Q: What does ωB97M-V//ωB97X-D3(BJ) give for gaseous Ta(NEt)Br3 (name: tribromo(ethylimido)tantalum)?
A: The nitrogen 2p content of the orbital vacated by vertical electron removal is 48 %, the bromine 4p content of the orbital vacated by vertical electron removal is 25 %, the tantalum 5d content of the orbital vacated by vertical electron removal is 13 %, the hydrogen 1s content of the orbital vacated by vertical electron removal is 9 %, the carbon 2p content of the orbital vacated by vertical electron removal is 4 % and the root-mean-square radius of the orbital emptied on vertical ionisation is 2.0 angstrom.

Task: estimate the ωB97M-V//ωB97X-D3(BJ) result for gaseous SbH2(NHMe) (name: dihydrido(methylamido)antimony).
Answer: nitrogen 2p content of the orbital vacated by vertical electron removal 74 %, hydrogen 1s content of the orbital vacated by vertical electron removal 16 % and root-mean-square radius of the orbital emptied on vertical ionisation 1.5 angstrom

Q: What does ωB97M-V//ωB97X-D3(BJ) give for gaseous Hf(NMe2)(OH)3 (name: (dimethylamido)trihydroxohafnium)?
A: The nitrogen 2p content of the orbital vacated by vertical electron removal is 68 %, the hydrogen 1s content of the orbital vacated by vertical electron removal is 18 %, the hafnium 5d content of the orbital vacated by vertical electron removal is 6 % and the root-mean-square radius of the orbital emptied on vertical ionisation is 1.6 angstrom.

Q: What does ωB97M-V//ωB97X-D3(BJ) give for gaseous Cu(NEtMe) (name: (ethylmethylamido)copper)?
A: The nitrogen 2p content of the orbital vacated by vertical electron removal is 69 %, the hydrogen 1s content of the orbital vacated by vertical electron removal is 16 %, the copper 3d content of the orbital vacated by vertical electron removal is 5 % and the root-mean-square radius of the orbital emptied on vertical ionisation is 1.6 angstrom.

Q: What does ωB97M-V//ωB97X-D3(BJ) give for gaseous Ga(NHMe) (name: (methylamido)gallium)?
A: The nitrogen 2p content of the orbital vacated by vertical electron removal is 78 %, the hydrogen 1s content of the orbital vacated by vertical electron removal is 10 %, the gallium 4p content of the orbital vacated by vertical electron removal is 8 % and the root-mean-square radius of the orbital emptied on vertical ionisation is 1.4 angstrom.

Q: What does ωB97M-V//ωB97X-D3(BJ) give for gaseous NbF5(NH3) (name: amminepentafluoroniobium)?
A: The nitrogen 2p content of the orbital vacated by vertical electron removal is 53 %, the fluorine 2p content of the orbital vacated by vertical electron removal is 38 %, the nitrogen 2s content of the orbital vacated by vertical electron removal is 4 % and the root-mean-square radius of the orbital emptied on vertical ionisation is 1.8 angstrom.

Q: What does ωB97M-V//ωB97X-D3(BJ) give for gaseous SnMe2(NH2)2 (name: diamidodimethyltin)?
A: The nitrogen 2p content of the orbital vacated by vertical electron removal is 98 % and the root-mean-square radius of the orbital emptied on vertical ionisation is 2.0 angstrom.

Q: What does ωB97M-V//ωB97X-D3(BJ) give for gaseous SiH3(NsBu2) (name: (di-sec-butylamino)silane (DSBAS))?
A: The nitrogen 2p content of the orbital vacated by vertical electron removal is 68 %, the carbon 2p content of the orbital vacated by vertical electron removal is 16 %, the hydrogen 1s content of the orbital vacated by vertical electron removal is 10 % and the root-mean-square radius of the orbital emptied on vertical ionisation is 1.7 angstrom.

Q: What does ωB97M-V//ωB97X-D3(BJ) give for gaseous SiH(NMe2)3 (name: tris(dimethylamino)silane (3DMAS))?
A: The nitrogen 2p content of the orbital vacated by vertical electron removal is 76 %, the hydrogen 1s content of the orbital vacated by vertical electron removal is 18 % and the root-mean-square radius of the orbital emptied on vertical ionisation is 2.2 angstrom.